Relaxed structures from a DFT study of interstitial O near the interface of amorphous HfO2 on amorphous In3GaZn2O8

They can include metastable forms and reference structures, such as a clean host or a free molecule. Learned potentials proposed many of the starting structures, and made any amorphous part.

A periodic cell (Ga10Hf40In30O161Zn20), relaxed in HSE06:
261
Lattice="11 0 0 0 11 0 0 0 26.6804" pbc="T T T"
In 1.822 9.173 0.187
O 4.178 5.507 0.317
O 5.024 4.356 0.503
O 5.188 10.832 0.48
O 3.533 8.132 0.711
Ga 0.859 4.056 0.782
In 9.587 1.835 0.951
O 10.545 5.369 0.961
O 0.556 7.694 1.043
Zn 5.177 1.712 1.112
O 7.467 9.595 1.542
O 7.126 5.429 1.566
O 8.993 7.376 1.597
Zn 7.015 7.487 1.553
In 1.917 0.902 1.834
In 9.66 9.428 1.772
O 0.736 10.149 1.82
O 0.623 2.551 1.915
O 1.977 5.027 2.006
In 4.857 9.438 1.954
In 3.661 6.49 2.182
Zn 7.247 0.351 2.344
O 3.61 2.08 2.367
O 6.505 2.287 2.438
Zn 5.954 4.14 2.39
In 8.976 5.273 2.428
Ga 0.766 6.438 2.404
O 9.262 0.416 2.483
O 9.203 3.197 2.792
O 5.375 7.586 2.807
O 3.116 10.366 2.865
Zn 3.079 3.737 3.257
O 2.125 7.35 3.304
O 4.626 5.009 3.467
O 5.756 10.684 3.539
O 10.551 5.998 3.698
In 1.526 9.252 3.679
Zn 4.173 0.785 3.832
O 10.285 9.115 3.884
Zn 7.765 2.442 3.956
In 0.047 3.291 4.012
O 0.67 1.232 4.322
O 7.958 5.644 4.3
In 9.93 0.111 4.541
O 1.899 3.93 4.748
In 5.791 6.555 4.687
In 9.261 7.409 4.682
O 7.29 8.103 4.847
O 7.989 0.668 4.923
In 6.615 9.925 5.319
O 3.463 1.276 5.496
O 9.842 3.653 5.646
O 7.089 3.091 5.676
O 3.835 6.887 5.682
O 1.843 9.303 5.736
Ga 8.133 4.636 5.872
In 2.61 5.231 6.2
In 1.526 1.072 6.265
O 4.733 9.688 6.324
O 6.336 5.497 6.37
O 10.629 0.003 6.544
Ga 3.338 8.451 6.508
O 9.903 7.912 6.569
Ga 4.259 0.388 6.914
In 7.622 1.414 6.944
Zn 5.523 3.592 6.878
Zn 0.324 9.151 6.987
O 7.429 10.353 7.196
O 5.564 1.566 7.39
O 3.84 4.245 7.491
O 8.836 5.281 7.472
O 1.034 5.482 7.47
In 10.594 3.943 7.672
O 2.739 0.264 7.915
O 0.85 2.215 7.923
Ga 9.152 7.02 7.948
O 9.074 2.295 8.065
Zn 6.363 6.044 8.183
O 2.801 8.097 8.24
In 10.293 0.558 8.575
O 7.54 7.539 8.738
O 6.333 4.07 8.815
O 0.479 9.75 8.872
Zn 1.475 6.697 8.963
In 7.034 9.65 9.083
O 10.419 7 9.29
Zn 5.424 1.318 9.412
Zn 2.129 1.913 9.363
In 4.299 4.454 9.538
In 2.613 9.77 9.529
O 5.022 10.383 9.565
O 7.292 1.238 9.719
In 8.024 3.345 9.74
O 9.036 10.027 9.732
O 10.038 4.217 9.793
O 5.26 6.409 9.828
O 3.983 2.445 9.888
O 2.651 5.636 10.243
Ga 10.503 8.784 10.259
O 10.417 1.186 10.522
O 2.311 0.433 10.744
O 1.328 8.017 10.717
Ga 9.796 5.89 10.775
In 6.995 7.042 10.988
In 3.757 7.169 11.123
In 8.516 0.571 11.249
O 1.641 2.949 11.187
O 8.005 5.259 11.157
O 6.646 9.062 11.155
O 9.16 7.65 11.317
O 3.574 9.136 11.522
Ga 5.162 10.119 11.528
In 10.602 3.017 11.581
Zn 0.751 0.373 11.849
O 8.504 2.696 11.762
In 3.553 1.909 11.924
O 4.03 4.057 12.11
In 2.02 4.77 12.106
O 10.792 9.676 12.08
O 5.417 0.875 12.213
O 10.866 5.223 12.166
O 5.388 6.748 12.538
In 1.303 8.308 12.786
Zn 8.037 4.204 12.895
O 8.054 10.694 13.026
In 9.104 8.789 13.071
O 10.813 1.51 13.155
O 2.58 6.584 13.171
Ga 4.959 5.097 13.264
O 2.606 1.006 13.565
O 5.191 9.854 13.665
O 6.382 4.101 13.789
O 10.679 7.485 13.857
O 1.217 3.927 13.951
Zn 5.853 8.047 13.979
O 7.713 7.736 14.084
Hf 6.345 0.418 14.203
Zn 3.363 10.365 14.329
O 9.186 4.591 14.41
Hf 10.958 5.575 14.368
O 2.219 8.768 14.646
Zn 9.769 0.739 14.695
Hf 1.175 2.029 14.683
O 4.308 5.309 15.001
O 5.197 1.935 15.081
Hf 3.115 6.998 15.343
O 8.054 0.469 15.383
O 0.472 10.954 15.383
Zn 8.275 6.737 15.571
O 10.429 2.445 15.669
O 4.872 7.984 15.672
Hf 5.815 3.91 15.759
O 1.467 5.914 15.823
O 2.443 2.398 16.227
O 9.987 5.962 16.246
O 5.842 10.776 16.177
O 3.098 10.73 16.284
O 7.47 2.821 16.383
Hf 9.239 3.878 16.432
O 6.939 5.465 16.377
Hf 1.351 9.745 16.669
Hf 4.319 1.232 16.83
O 7.615 7.958 17.058
Hf 5.784 8.951 17.202
Hf 7.757 0.933 17.31
O 4.661 3.405 17.326
O 2.459 7.843 17.258
O 10.772 8.306 17.375
O 0.102 4.128 17.599
Hf 0.623 6.432 17.643
O 9.441 10.706 17.662
Hf 1.974 3.331 17.908
O 8.61 4.675 18.214
O 5.914 1.283 18.306
O 9.207 2.094 18.262
Hf 7.06 6.045 18.341
Hf 9.019 8.829 18.339
O 5.289 7.419 18.44
O 4.468 9.918 18.531
O 7.194 10.041 18.524
O 1.255 10.696 18.46
O 3.332 1.911 18.66
O 2.148 5.196 18.707
O 0.854 2.149 19.12
Hf 10.443 0.585 19.232
O 5.964 4.83 19.322
Hf 5.222 3.018 19.411
Hf 10.015 3.705 19.439
Hf 3.593 8.184 19.403
O 10.662 5.9 19.502
O 8.326 7.21 19.491
O 1.488 7.749 19.753
Hf 2.454 0.684 20.05
O 10.002 9.513 19.984
Hf 5.878 10.719 20.034
O 6.788 2.433 20.495
Hf 1.508 5.809 20.641
O 3.607 6.574 20.627
O 4.476 1.052 20.702
O 9.787 1.975 20.73
O 8.682 4.52 20.742
O 2.68 9.744 20.746
O 5.028 9.069 20.931
O 0.602 0.211 20.992
O 0.464 4.022 21.029
O 4.254 3.724 21.091
Hf 9.28 6.368 21.135
Hf 0.675 9.096 21.203
O 7.29 10.638 21.396
O 2.257 1.96 21.656
O 0.087 7.013 21.862
Hf 7.455 3.466 21.996
Hf 0.299 2.169 22.063
O 8.024 7.634 22.097
Hf 4.386 5.534 22.188
O 6.399 5.208 22.385
Hf 4.11 2.179 22.548
O 2.262 5.671 22.543
Hf 3.871 9.194 22.634
Hf 8.168 9.556 22.717
O 1.948 8.598 22.837
O 10.184 9.417 22.8
O 4.11 0.12 23.126
O 8.865 5.382 23.08
O 6.116 2.338 23.205
O 4.776 7.382 23.249
O 8.748 2.657 23.387
O 4.061 4.08 23.579
O 0.557 0.692 23.703
O 0.321 3.259 23.812
Hf 7.291 6.571 23.779
Hf 1.334 6.887 23.848
O 7.316 8.579 24.314
O 8.608 10.946 24.264
O 3.1 1.967 24.484
Hf 9.618 4.231 24.614
Hf 10.47 10.271 24.698
Hf 7.356 1.715 24.759
O 3.878 9.262 24.849
O 6.182 10.993 24.8
O 10.935 5.898 24.925
O 5.806 5.835 25.024
O 2.756 6.531 25.118
Hf 4.213 0.276 25.242
Hf 1.069 1.936 25.227
O 0.561 8.527 25.228
Hf 3.94 3.777 25.503
O 8.47 6.167 25.501
Hf 4.517 7.398 25.486
O 7.931 3.509 25.611
O 5.203 2.205 25.88
Hf 7.242 9.835 26.116
O 10.838 0.594 26.206
O 10.554 3.144 26.229
O 9.294 9.14 26.231
O 2.151 3.438 26.3
Zn 6.988 5.007 26.377
Hf 10.095 7.127 26.387
O 2.442 0.263 26.465
O 6.073 8.191 26.621
O 7.894 0.908 26.667

A periodic cell (Ga10Hf40In30O161Zn20, charge -1, net moment 1 μB), relaxed in HSE06:
261
Lattice="11 0 0 0 11 0 0 0 26.6804" pbc="T T T"
In 1.75 9.278 0.203
O 4.256 5.896 0.299
O 5.234 3.663 0.502
O 5.101 10.987 0.529
Ga 0.889 4.076 0.727
O 3.494 8.338 0.735
In 9.616 1.847 0.931
O 10.553 5.395 0.945
Zn 5.115 1.819 1.121
O 0.509 7.751 1.059
Zn 6.964 7.507 1.523
O 7.448 9.644 1.514
O 7.075 5.443 1.557
O 8.947 7.39 1.598
In 9.644 9.432 1.786
In 1.907 0.946 1.919
O 0.617 2.596 1.894
O 0.715 10.196 1.871
O 1.982 5.047 1.97
In 4.822 9.538 1.988
In 3.687 6.542 2.133
Zn 7.226 0.402 2.316
Zn 5.916 4.116 2.353
In 8.947 5.29 2.394
Ga 0.767 6.446 2.375
O 9.258 0.433 2.477
O 3.569 2.124 2.456
O 6.469 2.243 2.575
O 9.194 3.223 2.786
O 5.374 7.665 2.806
O 3.1 10.423 2.955
Zn 3.067 3.814 3.256
O 2.131 7.349 3.282
O 4.637 5.049 3.46
O 5.759 10.697 3.578
O 10.548 5.991 3.671
In 1.531 9.242 3.683
Zn 4.216 0.86 3.865
O 10.278 9.12 3.895
Zn 7.778 2.45 3.981
In 0.033 3.358 3.99
O 0.663 1.29 4.317
O 7.961 5.65 4.295
In 9.945 0.135 4.521
In 5.789 6.561 4.659
In 9.26 7.405 4.671
O 1.883 3.973 4.753
O 7.292 8.098 4.875
O 8.013 0.669 4.954
In 6.622 9.926 5.328
O 3.471 1.309 5.534
O 9.84 3.676 5.65
O 7.097 3.095 5.71
O 3.841 6.895 5.692
O 1.842 9.283 5.743
Ga 8.125 4.649 5.873
In 2.613 5.25 6.205
In 1.527 1.111 6.254
O 6.329 5.507 6.361
O 4.737 9.694 6.352
O 10.65 0.015 6.534
Ga 3.343 8.456 6.516
O 9.903 7.906 6.565
Ga 4.255 0.39 6.933
Zn 5.521 3.591 6.873
In 7.625 1.41 6.953
Zn 0.318 9.156 6.974
O 7.433 10.348 7.21
O 5.568 1.563 7.409
O 3.84 4.245 7.49
O 8.823 5.283 7.483
O 1.034 5.487 7.481
In 10.589 3.951 7.669
O 2.728 0.269 7.927
O 0.85 2.227 7.926
Ga 9.144 7.024 7.944
O 9.079 2.29 8.074
Zn 6.357 6.044 8.173
O 2.811 8.092 8.251
In 10.301 0.558 8.568
O 7.533 7.538 8.742
O 6.331 4.07 8.819
O 0.472 9.744 8.869
Zn 1.471 6.701 8.967
In 7.028 9.646 9.09
O 10.407 6.998 9.29
Zn 5.427 1.315 9.422
Zn 2.132 1.903 9.36
In 4.299 4.448 9.534
In 2.61 9.766 9.527
O 5.02 10.382 9.577
O 7.293 1.236 9.732
In 8.023 3.339 9.74
O 9.031 10.023 9.737
O 10.035 4.212 9.794
O 5.258 6.405 9.828
O 3.982 2.44 9.894
O 2.651 5.626 10.241
Ga 10.492 8.78 10.254
O 10.419 1.179 10.52
O 2.309 0.424 10.748
O 1.318 8.008 10.708
Ga 9.788 5.883 10.771
In 6.989 7.034 10.988
In 3.755 7.158 11.125
O 1.637 2.938 11.182
O 7.998 5.249 11.16
O 6.643 9.054 11.162
In 8.521 0.562 11.256
O 9.149 7.639 11.32
O 3.569 9.125 11.517
Ga 5.157 10.109 11.538
In 10.601 3.008 11.585
Zn 0.747 0.361 11.848
O 8.505 2.688 11.764
In 3.549 1.9 11.927
O 4.028 4.045 12.114
In 2.018 4.757 12.1
O 10.782 9.665 12.073
O 5.412 0.868 12.222
O 10.862 5.217 12.158
O 5.386 6.737 12.542
In 1.294 8.295 12.774
Zn 8.025 4.19 12.898
O 8.058 10.688 13.037
In 9.098 8.776 13.074
O 10.8 1.488 13.152
O 2.575 6.567 13.152
Ga 4.953 5.086 13.27
O 2.601 0.991 13.562
O 5.188 9.839 13.656
O 6.376 4.094 13.799
O 10.673 7.471 13.849
O 1.199 3.898 13.93
Zn 5.845 8.032 13.992
O 7.707 7.728 14.093
Hf 6.338 0.406 14.214
Zn 3.359 10.352 14.328
O 9.184 4.561 14.406
Hf 10.948 5.555 14.355
O 2.221 8.759 14.61
Zn 9.759 0.712 14.701
Hf 1.162 2.004 14.682
O 4.298 5.298 15.002
O 5.197 1.927 15.085
Hf 3.094 6.99 15.33
O 8.042 0.462 15.399
O 0.462 10.928 15.377
Zn 8.268 6.737 15.587
O 10.422 2.424 15.669
O 4.856 7.97 15.679
Hf 5.804 3.907 15.774
O 1.458 5.872 15.792
O 2.437 2.382 16.215
O 9.981 5.951 16.23
O 5.817 10.75 16.162
O 3.088 10.712 16.282
O 7.463 2.82 16.389
Hf 9.24 3.863 16.434
O 6.925 5.464 16.383
Hf 1.343 9.725 16.682
Hf 4.308 1.218 16.827
O 7.608 7.954 17.066
O 2.392 7.82 17.186
Hf 5.772 8.941 17.209
Hf 7.758 0.936 17.327
O 4.634 3.401 17.327
O 10.749 8.294 17.377
O 0.109 4.127 17.587
Hf 0.621 6.424 17.617
O 9.438 10.704 17.677
Hf 1.985 3.327 17.896
O 8.619 4.679 18.207
O 5.899 1.273 18.288
O 9.214 2.099 18.251
Hf 7.061 6.032 18.353
O 5.289 7.402 18.45
Hf 9.012 8.824 18.356
O 4.469 9.904 18.541
O 7.187 10.043 18.519
O 1.257 10.68 18.462
O 3.326 1.896 18.651
O 2.164 5.195 18.689
O 0.856 2.144 19.098
Hf 10.455 0.584 19.234
O 5.969 4.801 19.311
Hf 5.205 2.998 19.431
Hf 10.028 3.71 19.436
O 10.676 5.918 19.487
O 8.321 7.203 19.498
Hf 3.658 8.174 19.497
O 1.544 7.757 19.765
O 10.016 9.493 19.99
Hf 5.881 10.729 20.041
Hf 2.469 0.677 20.059
O 6.816 2.408 20.433
Hf 1.523 5.805 20.622
O 4.481 1.059 20.691
O 9.801 1.974 20.72
O 8.694 4.527 20.74
O 3.639 6.553 20.693
O 2.705 9.752 20.781
O 5.049 9.046 20.928
O 0.612 0.202 20.987
O 0.471 4.023 20.998
O 4.292 3.717 21.143
Hf 9.283 6.372 21.154
Hf 0.701 9.089 21.21
O 7.311 10.63 21.374
O 2.267 1.961 21.636
O 0.102 7.007 21.861
Hf 7.439 3.454 21.957
Hf 0.312 2.17 22.062
O 8.002 7.627 22.089
Hf 4.368 5.482 22.29
O 6.395 5.186 22.4
O 2.225 5.615 22.519
Hf 4.096 2.158 22.626
Hf 3.903 9.165 22.666
Hf 8.191 9.545 22.697
O 1.972 8.554 22.833
O 10.201 9.411 22.792
O 4.238 0.061 23.1
O 6.138 2.29 23.111
O 8.865 5.424 23.09
O 4.86 7.398 23.297
O 8.733 2.682 23.358
O 0.497 0.719 23.686
O 4.022 4.019 23.656
O 0.327 3.275 23.789
Hf 7.251 6.582 23.795
Hf 1.347 6.849 23.832
O 7.363 8.592 24.304
O 8.591 10.932 24.268
O 2.994 1.737 24.379
Hf 9.627 4.227 24.588
Hf 7.317 1.753 24.744
Hf 10.469 10.284 24.689
O 6.158 0.007 24.856
O 10.93 5.912 24.925
O 3.755 9.27 24.876
O 5.749 5.754 25.028
O 2.854 6.323 24.971
Hf 1.131 1.944 25.217
O 0.582 8.526 25.219
Hf 4.164 0.254 25.255
O 5.232 2.337 25.543
O 8.428 6.189 25.516
O 7.97 3.511 25.601
Hf 4.489 7.44 25.608
Hf 4.016 4.305 25.663
Hf 7.304 9.873 26.087
O 10.853 0.593 26.193
O 10.588 3.166 26.214
O 2.223 3.533 26.224
O 9.321 9.157 26.239
Zn 6.934 4.928 26.4
Hf 10.074 7.129 26.378
O 2.414 0.351 26.524
O 6.096 8.256 26.562
O 7.906 0.947 26.653

A periodic cell (Ga10Hf40In30O161Zn20, charge -2), relaxed in HSE06:
261
Lattice="11 0 0 0 11 0 0 0 26.6804" pbc="T T T"
O 4.136 5.751 0.239
In 1.785 9.236 0.19
O 5.279 10.869 0.427
O 5.426 3.564 0.547
Zn 6.006 1.721 0.686
Ga 0.897 4.062 0.738
O 3.525 8.283 0.733
In 9.628 1.825 0.931
O 10.57 5.402 0.957
O 0.49 7.766 1.06
O 7.058 5.397 1.62
Zn 6.97 7.449 1.55
O 8.947 7.37 1.605
O 7.448 9.632 1.584
In 1.994 0.962 1.844
In 9.679 9.419 1.774
O 0.597 2.56 1.869
O 0.758 10.209 1.865
O 1.957 5.023 2.014
In 4.867 9.517 1.963
In 3.695 6.487 2.095
Zn 5.809 3.998 2.369
In 8.945 5.284 2.398
Ga 0.763 6.449 2.372
O 9.29 0.414 2.475
O 3.517 2.171 2.526
Zn 7.282 0.264 2.634
O 6.494 2.127 2.634
O 9.211 3.222 2.786
O 5.367 7.625 2.806
O 3.16 10.415 2.895
Zn 3.024 3.804 3.318
O 2.148 7.344 3.255
O 4.619 5.03 3.492
In 1.593 9.254 3.646
O 10.554 5.983 3.679
O 5.727 10.604 3.679
Zn 4.274 0.92 3.784
O 10.301 9.106 3.888
Zn 7.814 2.486 3.979
In 0.031 3.36 3.983
O 0.645 1.32 4.346
O 7.974 5.64 4.312
In 9.978 0.113 4.521
In 5.79 6.518 4.639
In 9.274 7.399 4.667
O 1.85 3.956 4.83
O 8.024 0.627 4.925
O 7.295 8.053 4.916
In 6.607 9.857 5.406
O 3.485 1.258 5.504
O 7.101 3.082 5.706
O 9.829 3.672 5.657
O 3.847 6.875 5.716
O 1.859 9.259 5.723
Ga 8.123 4.646 5.883
In 1.542 1.163 6.242
In 2.61 5.252 6.233
O 6.317 5.478 6.366
O 4.749 9.654 6.449
O 10.671 0.013 6.54
Ga 3.34 8.435 6.524
O 9.911 7.91 6.567
Ga 4.25 0.378 6.917
In 7.634 1.398 6.917
Zn 5.518 3.575 6.874
Zn 0.338 9.159 6.959
O 7.469 10.344 7.234
O 5.577 1.541 7.402
O 3.832 4.215 7.502
O 8.812 5.288 7.494
O 1.025 5.488 7.503
In 10.58 3.951 7.667
O 2.728 0.287 7.929
O 0.844 2.236 7.932
Ga 9.134 7.035 7.937
O 9.065 2.275 8.072
Zn 6.361 6.036 8.171
O 2.798 8.085 8.26
In 10.303 0.551 8.562
O 7.522 7.544 8.74
O 6.329 4.055 8.824
O 0.474 9.738 8.868
Zn 1.458 6.703 8.98
In 7.025 9.656 9.111
O 10.386 6.996 9.292
Zn 5.426 1.306 9.411
Zn 2.136 1.9 9.352
In 4.302 4.438 9.538
In 2.615 9.772 9.515
O 5.013 10.378 9.594
In 8.017 3.315 9.74
O 9.033 10.015 9.749
O 7.286 1.212 9.758
O 10.021 4.201 9.793
O 5.258 6.397 9.827
O 3.986 2.43 9.898
O 2.653 5.618 10.238
Ga 10.487 8.774 10.248
O 10.415 1.179 10.512
O 2.306 0.42 10.747
O 1.302 7.99 10.702
Ga 9.771 5.874 10.765
In 6.983 7.032 10.991
In 3.751 7.153 11.119
O 1.635 2.932 11.174
O 7.984 5.24 11.162
O 6.642 9.055 11.175
In 8.532 0.551 11.273
O 9.133 7.629 11.323
O 3.556 9.118 11.507
In 10.597 3.005 11.584
Ga 5.149 10.103 11.553
Zn 0.741 0.354 11.839
O 8.501 2.681 11.768
In 3.544 1.894 11.926
O 4.029 4.039 12.11
In 2.015 4.749 12.092
O 10.856 5.213 12.146
O 10.771 9.661 12.062
O 5.405 0.868 12.237
O 5.378 6.738 12.542
In 1.288 8.294 12.756
Zn 8.012 4.182 12.899
O 10.786 1.474 13.141
O 2.566 6.559 13.134
In 9.093 8.765 13.075
O 8.072 10.687 13.065
Ga 4.946 5.086 13.268
O 2.595 0.985 13.558
O 5.181 9.829 13.641
O 6.37 4.108 13.817
O 10.671 7.468 13.837
O 1.184 3.88 13.909
Zn 5.835 8.027 14.008
O 7.698 7.723 14.096
Hf 6.319 0.411 14.223
Hf 10.941 5.549 14.338
Zn 3.355 10.346 14.325
O 9.183 4.547 14.397
O 2.222 8.762 14.57
Zn 9.734 0.7 14.695
Hf 1.144 1.991 14.674
O 4.279 5.302 14.991
O 5.193 1.942 15.094
Hf 3.072 6.998 15.31
O 8.012 0.51 15.414
O 0.439 10.915 15.361
Zn 8.257 6.751 15.606
O 10.413 2.414 15.656
O 4.837 7.967 15.691
Hf 5.78 3.933 15.791
O 1.454 5.85 15.764
O 5.772 10.732 16.13
O 2.425 2.371 16.197
O 9.977 5.964 16.202
O 3.069 10.701 16.278
O 7.446 2.865 16.404
Hf 9.247 3.866 16.428
O 6.881 5.505 16.392
Hf 1.319 9.73 16.692
Hf 4.279 1.218 16.812
O 2.324 7.824 17.121
O 7.601 7.985 17.064
Hf 5.759 8.952 17.218
Hf 7.751 0.988 17.342
O 4.569 3.441 17.325
O 10.723 8.31 17.373
O 0.13 4.152 17.554
Hf 0.615 6.436 17.592
O 9.426 10.744 17.675
Hf 2.016 3.356 17.873
O 5.865 1.291 18.24
O 9.233 2.153 18.21
O 8.638 4.726 18.178
Hf 7.06 6.049 18.363
Hf 9.001 8.861 18.361
O 5.296 7.419 18.474
O 7.178 10.083 18.519
O 1.244 10.714 18.451
O 3.318 1.897 18.637
O 4.477 9.913 18.557
O 2.172 5.22 18.681
O 0.866 2.194 19.083
Hf 10.463 0.628 19.214
O 5.979 4.794 19.302
Hf 5.185 3 19.425
Hf 10.062 3.763 19.415
O 10.699 5.951 19.463
O 8.32 7.239 19.494
Hf 3.703 8.207 19.578
O 1.592 7.794 19.777
O 10.028 9.529 19.972
Hf 2.467 0.716 20.08
Hf 5.886 10.76 20.06
O 6.848 2.385 20.317
Hf 1.543 5.838 20.623
O 4.482 1.091 20.684
O 9.798 2.026 20.679
O 8.7 4.583 20.69
O 3.666 6.551 20.719
O 2.706 9.803 20.777
O 0.597 0.247 20.978
O 0.469 4.062 20.999
O 5.053 9.073 20.97
O 4.304 3.722 21.157
Hf 9.276 6.417 21.158
Hf 0.708 9.132 21.199
O 7.311 10.629 21.39
O 2.26 1.995 21.652
O 0.105 7.053 21.816
Hf 7.461 3.448 21.858
Hf 0.285 2.2 22.064
O 7.961 7.635 22.082
Hf 4.373 5.472 22.333
O 6.408 5.156 22.393
O 2.221 5.653 22.535
Hf 4.096 2.171 22.664
Hf 3.909 9.157 22.745
Hf 8.169 9.537 22.734
O 1.96 8.618 22.831
O 10.182 9.405 22.787
O 6.182 2.252 22.93
O 4.202 0.079 23.091
O 8.893 5.471 23.071
O 8.775 2.702 23.239
O 4.918 7.356 23.304
O 0.46 0.739 23.673
O 4.042 4.013 23.708
O 0.334 3.301 23.789
Hf 7.244 6.549 23.811
Hf 1.266 6.909 23.809
O 8.622 10.973 24.235
O 2.939 1.746 24.377
O 7.441 8.531 24.359
Hf 7.282 1.695 24.578
Hf 9.599 4.231 24.57
Hf 10.459 10.302 24.695
O 6.218 10.871 24.724
O 10.899 5.923 24.929
O 3.866 9.244 24.86
O 2.74 6.601 24.965
O 5.759 5.696 25.052
Hf 4.217 0.28 25.234
Hf 1.112 1.973 25.198
O 0.533 8.546 25.219
O 5.267 2.111 25.328
O 7.911 3.471 25.459
O 8.427 6.11 25.542
Hf 4.482 7.348 25.607
Hf 4.155 4.042 25.756
Hf 7.226 9.83 26.135
O 10.854 0.611 26.197
O 10.557 3.194 26.207
O 2.251 3.475 26.27
O 9.291 9.182 26.273
Hf 10.051 7.124 26.38
O 2.467 0.272 26.502
Zn 6.947 4.85 26.453
O 7.824 1.021 26.633
O 6.109 8.177 26.597
